First-principles data

crystal & symmetry & system & functional & remark & result & observed \\
\hline
Sr2Pt4Si3 & C2 & - & DFT-PBEsol & - & mean density of states in a window of roughly ±0.4 eV centred on E$_F$ 0.521 states/eV per atom & - \\
GaCoFe$_4$ & Cm, No. 8 & - & DFT-PBEsol & - & formation energy from the elements -0.09 eV per atom & - \\
PtIr$_3$Ca$_2$Si$_4$ & C222, No. 21 & - & DFT-r2SCAN & - & mean density of states in a window of roughly ±0.4 eV centred on E$_F$ 0.441 states/eV per atom & - \\
Pt$_5$SrSb & P$\bar{1}$, No. 2 & neutral antisite Sb on the Pt sublattice ($\mathrm{Sb_{Pt}}$) (site 2 of 5), supercell of 42 atoms & DFT-r2SCAN & - & mean outward NN displacement Δr around the defect 0.079 Å; displacement d$_{max}$ of the most displaced host atom 0.230 Å & - \\
In$_3$Tl$_3$Au$_6$Ba$_2$ & Pm, No. 6 & - & r2SCAN+D3(BJ)-ATM & - & calculated band gap E$_g$ 0.00 eV & - \\
Ga$_2$Pd$_4$ZrSc & P$\bar{6}$m2, No. 187 & Au at the Pd position ($\mathrm{Au_{Pd}}$) (next to 3 Ga, 4 Pd, 3 Sc and 1 Zr), 1 of 16 replaced & r2SCAN+SOC & - & mean density of states in a window of roughly ±0.4 eV centred on E$_F$ 0.521 states/eV per atom & - \\
SrZnSn & P63/mmc & - & DFT-HSE06 & - & mean density of states in a window of roughly ±0.4 eV centred on E$_F$ 0.192 states/eV per atom & - \\
InScLa$_2$O$_6$ & P2$_1$/c, No. 14 & Zr at the In position ($\mathrm{Zr_{In}}$), 1 of 4 replaced & DFT-r2SCAN & - & lattice constant a 8.177 Å; length of lattice vector b 5.720 Å; lattice parameter c 5.872 Å; mean distance between the dopant and its 6 nearest neighbours 2.115 Å; volume change per atom 0.202 % & - \\
AgLa$_2$F$_8$ & C2/m, No. 12 & - & DFT-PBEsol & - & Debye temperature (elastic) 256.2 K & - \\
CuRu$_2$Sc$_3$ & P4/mmm, No. 123 & - & r2SCAN-L & - & mean density of states in a window of roughly ±0.2 eV centred on E$_F$ 0.603 states/eV per atom & - \\
Ir3Pt & I4/mmm & neutral C interstitial, 32-atom cell, Pt-rich & PET-OMat-S (machine-learned potential) & - & energy of formation 1.87 eV & - \\
Al$_7$Cu$_5$Zr & C2, No. 5 & neutral antisite Cu on the Al sublattice ($\mathrm{Cu_{Al}}$) (next to 6 Al and 4 Cu), 26-atom supercell, referenced to the pure elements & DFT-r2SCAN & - & energy of formation -0.42 eV & - \\
Mg4PdAg2Si & C2/m & - & MGGAC & - & calculated band gap E$_g$ 0.00 eV & - \\
Au$_3$Y$_2$Ca & P4/mmm, No. 123 & Ni at the Au position ($\mathrm{Ni_{Au}}$) (14-fold site), 1 of 12 replaced & DFT-r2SCAN & - & lattice constant a 3.583 Å; lattice parameter c 10.75 Å; mean distance between the dopant and its 14 nearest neighbours 3.253 Å; volume change per atom -1.252 % & - \\
NaSnBr3 & Cmc2_1 & sheet, number of layers: 1 & HISS & - & conduction band minimum below the vacuum level 3.75 eV & - \\
AuAl & P63/mcm & - & DFT (LDA) & doubtful: it includes the strain energy of another functional's geometry & formation energy from the elements -0.32 eV per atom & AuAl (phase not stated): formation enthalpy -18.5 kcal/mol, or -0.401 eV/atom (298 K) \\
Tl$_3$Cs$_2$Br$_5$ & C2/m, No. 12 & In at the Tl position ($\mathrm{In_{Tl}}$) (6-fold site), 1 of 9 replaced & DFT-r2SCAN & - & substitution energy 0.53 eV & - \\
Al$_3$Pd & Pnma, No. 62 & Ga at the Al position ($\mathrm{Ga_{Al}}$) (9-fold site), 1 of 24 replaced & r2SCAN+SOC & doubtful: it includes the strain energy of another functional's geometry & substitution energy 0.19 eV & - \\
RhLiRb$_2$Br$_6$ & P$\bar{3}$m1, No. 164 & - & r2SCAN+SOC & doubtful & hole effective mass (harmonic mean over directions) 3.990 m0 & - \\
Al$_5$Ni$_2$Co$_2$Rh (110) surface & P4/mmm, No. 123 & 6.1-Å-thick slab & DFT-PBEsol & - & workfunction 4.85 eV & - \\
Ca6S5 & C2/m & neutral S vacancy (site 2 of 3), 33-atom cell & DD-r2SCANH & - & calculated largest spacing between adjacent energy levels near the Fermi level 2.041 eV; calculated energy of the lowest unoccupied state relative to the highest occupied state 1.047 eV & - \\
ScWN3 & P21/m & (010) surface, 6.9 Å film & TM & - & calculated band gap E$_g$ 1.44 eV & - \\
SnCa$_6$SiNF & F$\bar{4}$3m, No. 216 & - & DFT (LDA) & - & shear modulus (VRH average) 47.24 GPa; Hill Young's modulus E$_H$ 111.6 GPa; highest zone-center phonon frequency of the computed cell 464.2 cm-1; Poisson's ratio from the Hill-averaged bulk and shear moduli 0.181; isotropic aggregate V$_P$ 6.037 km s⁻¹; polycrystalline shear wave velocity 3.767 km s⁻¹ & - \\
W$_2$Ta$_2$SSe$_7$ & Pm, No. 6 & In at the W position ($\mathrm{In_{W}}$) (next to 2 S and 4 Se), 1 of 8 replaced & r2SCAN+rVV10 & - & mean density of states in a window of roughly ±0.4 eV centred on E$_F$ 0.368 states/eV per atom & - \\
Sr2MnTe2F2 & P-4m2 & Cr substituting for Mn, 1 in 4 & DFT-r2SCAN & - & net spin magnetization integrated over the cell 1 Bohr magnetons; largest on-site spin moment 4.419 Bohr magnetons & - \\
Sn$_2$Al$_2$La$_3$ (100) surface & Immm, No. 71 & 6.6-Å-thick slab & HSEsol & - & mean density of states in a window of roughly ±0.2 eV centred on E$_F$ 0.734 states/eV per atom & - \\
Cd2HgS3 & P1 & Cu substituting for Hg, 1 in 6 & r2SCAN+D3(BJ) & - & net spin magnetization integrated over the cell 0.954 Bohr magnetons; largest on-site spin moment 0.328 Bohr magnetons & - \\
SnCoTi & P6$_3$/mmc, No. 194 & neutral antisite Ti on the Co sublattice ($\mathrm{Ti_{Co}}$), supercell of 36 atoms & DFT-HSE06 & - & mean density of states in a window of roughly ±0.4 eV centred on E$_F$ 0.546 states/eV per atom & - \\
GaPt$_{10}$Ir$_2$Mn$_3$ & Pmm2, No. 25 & dopants close together & r2SCAN+rVV10 & doubtful: it includes the strain energy of another functional's geometry & E$_{int}$ of the pair (< 0 for attraction) -0.072 eV & - \\
Zn$_2$BeSSe$_2$ (100) surface & Imm2, No. 44 & 5.7-Å-thick slab & DFT-HSE06 & - & calculated lowest direct bandgap 3.342 eV & - \\
PdBaO$_3$ (100) surface & C2/m, No. 12 & 9.7-Å-thick slab & DFT-r2SCAN & - & valence band maximum below the vacuum level 3.98 eV & - \\
AgLa$_6$Mg$_5$ (010) surface & Cmmm, No. 65 & 16.5-Å-thick slab & DFT-PBEsol & - & mean density of states in a window of roughly ±0.2 eV centred on E$_F$ 1.208 states/eV per atom & - \\